First-principles data

Calculations on wurtzite AlN with Be on 12.5% of the cation sites and Sn on 12.5% of the cation sites (stress-free, one quasi-random Al36Be6Sn6N48 cell, single domain) with DFT (PBEsol) (remark: not checked against measurements) yield an elastic constant C11 of 344 GPa, an elastic constant C12 of 126 GPa, an elastic constant C13 of 105 GPa, an elastic constant C33 of 322 GPa and an elastic constant C44 of 98 GPa.
With HSE06 hybrid DFT, we obtain for a Cr-for-Si substitution in 3C-SiC (ground-state structure at each charge state q) (remark: not checked against measurements) a lowest principal value of the elastic dipole (positive if it expands the crystal) (charge +1, Fermi level at the valence band top) of 0.8 eV, a middle principal value of the elastic dipole (positive if it expands the crystal) (charge +1, Fermi level at the valence band top) of 0.8 eV and a highest principal value of the elastic dipole (positive if it expands the crystal) (charge +1, Fermi level at the valence band top) of 2.4 eV.
Calculations on W-site La at the energy barrier top for 1/2[1-11] shear on (110) in cubic W (space group Im-3m) with PBEsol on r2SCAN geometries (remark: not checked against measurements) yield a segregation energy (on the site nearest the fault plane, negative if bound) of -1.429 eV.
Calculations on tetragonal Mo5Ge3 (space group I4/mcm) (after r2SCAN structural relaxation) with r2SCAN + SOC + Boltzmann transport with a constant mean free path (remark: the same calculation in r2SCAN missed its lab check) yield an ordinary weak-field Hall coefficient at 295 K (negative if electron-like) (field along a) of -5.58 ×10⁻¹⁰ m³/C, an ordinary weak-field Hall coefficient at 295 K (negative if electron-like) (field along c) of 1.47 ×10⁻¹⁰ m³/C and an ordinary weak-field Hall coefficient at 295 K (negative if electron-like) (averaged over directions) of -3.23 ×10⁻¹⁰ m³/C.
Calculations on aqueous Si-F bond hydrolysis in the halogen-etched Si model cluster SiH2(SiH3)-F (associative reaction in pure water with 3 more waters included explicitly) with DLPNO-CCSD(T)/CBS//B3LYP-D4 plus ωB97M-V/SMD solvation (remark: this method missed its lab check; no saddle was found, so a constrained structure stands in for it) yield a Gibbs energy of the first transition state relative to the separated reactants (Si-O forms, 25 °C) of 24.6 kJ/mol.
Calculations on the surface reaction HCOOH_ads → HCOO_ads + H_ads on Mo(110) with 5.3 × 10¹⁴ cm⁻² of preadsorbed Cl (cell cross-section 1.12 nm^2) with RPBE//rev-vdW-DF2 (remark: the layer rearranges into a higher form than its reference, and a lower one may exist; the barrier may be too high, as the path starts above the reactants' lowest state) yield an activation barrier from the adsorbed reactant of 0.29 eV and a reverse activation barrier from the separately adsorbed products of 1.61 eV.
Calculations on the aqueous cleavage of the Si-O bond of Si(OH)3-OH by HF (3 further explicit waters, etchant at 1 mol/L, associative path) with ωB97M-V/SMD//B3LYP-D4 (remark: this method missed its lab check) yield an electronic energy of the product complex relative to the separated reactants of -61.6 kJ/mol.
With optB88-vdW//rev-vdW-DF2, we obtain for adsorbed C2H5 on Si-terminated NiSi2(111) (remark: the same calculation in rev-vdW-DF2 missed its lab check) a formation energy (against CH4(g) and H2(g)) of 0.32 eV.
With optB88-vdW on rev-vdW-DF2 geometries, we obtain for an ordered monolayer of the phosphonic acid C12H11O3P (R-PO(OH)2 → RPO3H* + ½ H2, R = biphenyl-4-yl) on bare (100)-oriented TiN surface (remark: this kind of calculation missed its lab check) a packing density with the lowest energy per molecule (out of 3.2, 3.74 and 4.48) of 3.74 molecules/nm².
With r2SCAN meta-GGA, we obtain for diffusion of interstitial N in cubic Ir (space group Fm-3m) (at the highest-energy saddle point for 3D diffusion, N coordinated by 3 Ir) (remark: rough, from a coarse k-mesh) a relaxation volume of 11.7 Å³.
Calculations on a Ga atom (bonded to 4 O; 3.44 Å from the defect) at an O vacancy holding one H (charge +1; as H on metal; the missing O was bonded to 2 Ga and 1 Zn; nearest metals Zn at 1.9 Å, Ga at 1.9 Å, Ga at 1.9 Å, Ga at 3.2 Å and Ga at 3.4 Å) in amorphous multicomponent oxide with In, Ga and Zn cations in a mole ratio of 1:1:4 with r2SCAN meta-GGA (remark: such values missed their lab check; a learned potential made the glass) yield a quadrupole coupling C_Q of ⁷¹Ga of 30.2 MHz and a field-gradient asymmetry η of 0.18.
Calculations on a B-for-Si substitution in orthorhombic Ni2Si (space group Pnma) with RPBE + defect scattering theory (remark: not checked against measurements) yield a residual resistivity in the dilute limit (averaged over directions) of 5.39 μΩ cm per at.%.
Calculations on H at an interstitial site in wurtzite BeO (space group P63mc) (charge state -1, free-carrier scattering neglected, directionally averaged) with r2SCAN + T-matrix and Boltzmann transport (remark: this method missed its lab check on dopants that give free carriers; the defect's scattering is probably a little low) yield a lattice thermal conductivity at 300 K (1e17 defects/cm³) of 353 W/(m K), a lattice thermal conductivity at 300 K (1e18 defects/cm³) of 349 W/(m K), a lattice thermal conductivity at 300 K (1e19 defects/cm³) of 316 W/(m K), a lattice thermal conductivity at 300 K (1e20 defects/cm³) of 191 W/(m K) and a lattice thermal conductivity at 300 K (1e21 defects/cm³) of 76.2 W/(m K).
Calculations on an In atom (bonded to 5 O and 1 H; to 6 O without the defect; 2.08 Å from the defect) at an O vacancy holding one H (charge +1; as H on metal; the missing O was bonded to 2 In and 1 Ga; nearest metals In at 2.0 Å, In at 2.1 Å, Ga at 3.0 Å, In at 3.3 Å and Zn at 3.3 Å) in amorphous multicomponent oxide with In, Ga and Zn cations in a mole ratio of 1:2:1 with HSE06 on r2SCAN geometries (remark: such values missed their lab check, which had only other elements; a learned potential made the glass) yield a quadrupole coupling C_Q of ¹¹⁵In of 111 MHz.
With PBE0-D3(BJ) on r2SCAN+rVV10 geometries, we obtain for the reaction Si-C + NH3 → Si-NH2 + H-C of one molecule with one Si-C bond in amorphous SiBCN containing 8 atomic percent hydrogen (modeled as Si28B24N54C8H10) (average of 3 typical bonds) (remark: barely checked against measurements; the glass is a bond-switching model; this glass's gap and easiest reactions may be those of defects; probably about 0.2 eV too low, to judge by coupled cluster on molecules; many such bonds gave no path; at some sites the attacked bond doesn't fully break; the search may have missed a lower form; at some sites a higher saddle may lie on the way; at some sites the H passes by way of another atom; at some sites it includes the molecule's move from another atom, where it may react more easily) an activation barrier (from the molecule's lowest state beside the bond) of 2.78 eV.
With RPBE//rev-vdW-DF2, we obtain for adsorbed CH3CH2CH2CH2 on Al-terminated RuAl(100) (remark: the same calculation in rev-vdW-DF2 missed its lab check) a formation energy (against CH4(g) and H2(g)) of 2.95 eV.
With r2SCAN+rVV10, we obtain for wurtzite Al0.917B0.083N, 180° domain wall, (21-30) wall plane (stepped IDB* (a kink each 2½ cells), propagating through movement of those kinks, one randomly drawn configuration (216 sites)) a lattice constant a (of a single domain) of 3.061 Å and a lattice constant c (of a single domain) of 4.910 Å.
Calculations on N on O's site next to Sn on Ga's site in InGaZnO4 (space group P2/m) (Ga and Zn ordered in rows, charge 0, on the O site with 2 Ga at 1.88 to 2.15 Å and 2 Zn at 1.97 Å) with r2SCAN meta-GGA yield a Bader charge of O (mean over 2 atoms 3.5 Å from the defect's centre) of -1.30 e, a Bader charge of Zn (mean over 2 atoms 3.6 Å from the defect's centre) of 1.33 e, a Bader charge of O (one atom 3.9 Å from the defect's centre) of -1.31 e, a Bader charge of O (mean over 2 atoms 4.0 Å from the defect's centre) of -1.28 e, a Bader charge of In (one atom 4.6 Å from the defect's centre) of 1.94 e and a Bader charge of O (mean over 2 atoms 4.6 Å from the defect's centre) of -1.28 e.
With rev-vdW-DF2, we obtain for Cu in place of one Pt atom in the top plane of the Pt(111) surface (remark: this method missed its lab check on pure metals) a substitution energy (Cu taken from solid Cu, Pt returned to solid Pt) of -0.16 eV and a segregation energy (from the like site 4.6 Å deep, negative if this site is favored) of 0.32 eV.
With HSE06 + Boltzmann transport with a constant relaxation time, we obtain for Ba5Ga5Sn (space group P-6m2) (r2SCAN structure) (remark: the same calculation in r2SCAN missed its lab check on Hall coefficients for a constant mean free path; may not be converged) an ordinary weak-field Hall coefficient at 295 K (negative if electron-like) (field along a) of 9.18 ×10⁻¹⁰ m³/C, an ordinary weak-field Hall coefficient at 295 K (negative if electron-like) (field along c) of -9.50 ×10⁻¹⁰ m³/C and an ordinary weak-field Hall coefficient at 295 K (negative if electron-like) (averaged over directions) of 2.95 ×10⁻¹⁰ m³/C.
With r2SCAN+rVV10, we obtain for the reaction H* + H* → H2(g) (recombinative desorption) at two neighbouring top atoms (N-H and N-H) on hydrogen-terminated AlN(000-1) surface (0.75 ML H coverage, 1.00 nm² surface cell) (remark: its electronic state is in doubt) a H-H distance at the transition state (a bond that the reaction forms) of 0.82 Å, a N-H distance at the transition state (a bond that the reaction breaks, shorter of two) of 1.87 Å, a N-H distance at the transition state (a bond that the reaction breaks, longer of two) of 1.97 Å and a lower bound on the transition state's imaginary frequency of 458 cm-1.
With r2SCAN meta-GGA, we obtain for an N vacancy in the near-interface region of Si3N4 on polar-face GaN (interface 1 between GaN (Ga face, (0001)) and amorphous Si3N4, 5.5 Å into the Si3N4, 3 Si nearest neighbours, EF at VBM (GaN), with respect to N2 molecules) (remark: one site in one model; includes a wider rearrangement of the stack; the defect moves or rebonds away from this site; not converged with the cell's size; not checked against measurements) a formation energy (charge -1) of 4.07 eV.
With PBE0-D3(BJ)/SMD//B3LYP-D4, we obtain for the aqueous reaction Si(OH)3-OH + H2F3⁻ (Si–O bond scission) (3 added explicit waters, c(etchant) = 1 mol/L, associative path instead of the lowest path located) (remark: this method missed its lab check) a Gibbs energy barrier at 25 °C (largest rise from the reactants or any minimum reached first) of 50.5 kJ/mol.
With HSE06 + Boltzmann transport with a constant mean free path, we obtain for orthorhombic CuS2 (space group Pnnm) (r2SCAN-optimized geometry with lattice parameters c < a < b) (remark: the same calculation in r2SCAN missed its lab check) an ordinary weak-field Hall coefficient at 295 K (negative if electron-like) (field along a) of 1.12 ×10⁻¹⁰ m³/C, an ordinary weak-field Hall coefficient at 295 K (negative if electron-like) (field along b) of 1.73 ×10⁻¹⁰ m³/C, an ordinary weak-field Hall coefficient at 295 K (negative if electron-like) (field along c) of 2.36 ×10⁻¹⁰ m³/C and an ordinary weak-field Hall coefficient at 295 K (negative if electron-like) (averaged over directions) of 1.74 ×10⁻¹⁰ m³/C.
Calculations on the reaction O-[C4H12NSi]* + Hf(MeCp)2Me(OMe) → O-Hf(MeCp)2(OMe)* + [C4H12NSi]Me (Hf(MeCp)2Me(OMe) = methoxo(methyl)bis(methylcyclopentadienyl)hafnium) at a full inhibitor layer of bis(dimethylamino)dimethylsilane (bound by SiMe2(NMe2)2 + H* → SiC4H12N* + C2H7N; 2.1 per nm²) on amorphous SiO2 with 4.1 OH/nm² (supercell area 1.45 nm², p_gas = 10 Pa) with transition-state theory on optB88-vdW//r2SCAN+rVV10 (remark: not checked against measurements; a higher saddle may lie on the way; an unconfirmed saddle; one patch of a glass that a learned potential made; the slab has a lower form; with estimated vibrations) yield a log10 of the rate constant of the reaction from the adsorbed state in s⁻¹ (250 °C) of -15.1.
Calculations on rocksalt-structured AlN with substitutional Ga at a cation fraction of 66.7% (unstressed, disorder represented by a single Ga32Al16N48 quasirandom cell) with HSE06 on r2SCAN+rVV10 geometries (remark: not checked against measurements) yield a highest filled level relative to the wurtzite phase's (aligned at the anions) of 0.44 eV and a lowest empty level relative to the wurtzite phase's (aligned at the anions) of -0.72 eV.
With r2SCAN+rVV10, we obtain for HfI4 adsorbed at the bare (110) facet of RuO2 (intact molecule, surface coverage 0.85 nm^-2) (remark: this method missed its lab check; the slab's magnetism is unchecked; the slab's magnetism is probably much exaggerated; at best metastable, as a reacted form is lower in r2SCAN+rVV10) an adsorption energy (negative if bound) of -4.07 eV.
With DD-PBE0 on HSE06 geometries, we obtain for a Sn-for-Al substitution in corundum (Al2O3) (charge 0, spin 1/2, about C3 symmetry, nucleus: O with 4 Al at 1.86 to 2.01 Å, 3.2 Å from the atom with the most spin, mean of 3 alike) (remark: this charge is never the stable one) an isotropic ¹⁷O hyperfine coupling a of -7.37 MHz, an axial ¹⁷O hyperfine coupling b (A∥ = a + 2b) of -1.05 MHz, a quadrupole coupling eQVzz/h of ¹⁷O of 2.19 MHz and a net spin on the atom (in its Voronoi cell) of 0.013 electrons.
With r2SCAN meta-GGA, we obtain for an H atom (neighbours Zn at 1.70 Å (which has 3 O), In at 2.04 Å (4 O); nearest O at 2.66 and 2.71 Å) at an O vacancy holding one H (charge 0; as H on metal; the missing O was bonded to 1 In, 1 Ga and 1 Zn; nearest metals Ga at 1.7 Å, In at 1.8 Å, Zn at 2.1 Å, Ga at 3.5 Å and Zn at 3.6 Å) in amorphous In-Ga-Zn oxide (In:Ga:Zn = 1:4:1) (remark: a learned potential made the glass; it may ionize in a larger cell; this form is never the stable one in HSE06) a net s spin on the atom (in its PAW sphere) of 0.076 electrons.
With r2SCAN ΔSCF on r2SCAN+rVV10 geometries, we obtain for an Al atom (in C4H10Al; bonded to 2 C, and to 3 N of the surface) of the adsorbed product of the step N-H* + AlEt3 → N-AlEt2* + C2H6 on (0001) surface of β-Si3N4 with NH2 and NH coverages of 6.0 and 6.0 nm⁻² (θ = 0.67 nm⁻²) (remark: its lab check passed, but had no case like this; its calibration, in a metal, may not carry over; the product may have lower forms) a core-level Al 2p3/2 binding energy (from the vacuum level of the adsorbate-free surface, calibrated to one measured line) of 76.51 eV.
Calculations on interstitial Ge in diamond cubic Si (space group Fd-3m) (charge 0, atom: Si with 6 Si at 2.32 to 2.95 Å and 1 Ge at 2.45 Å, part of the defect) with HSE06 ΔSCF on r2SCAN geometries (remark: such values missed their lab check; one k-point can split like atoms by about 0.3 eV; the frozen core may make Si's shifts 10 to 20% too large) yield a core-level Si 2p binding-energy shift (relative to the perfect crystal) of -0.06 eV.
With r2SCAN+rVV10, we obtain for In-substituted m-phase Hf0.5Zr0.5O2 (P21/c) with an In cation fraction of 18.8% and a compensating O-vacancy fraction of 4.69% (unstressed, disorder represented by a single Hf13Zr13In6O61 quasirandom cell) an effective coordination number of O of 3.4 and a mean bond length of O of 2.133 Å.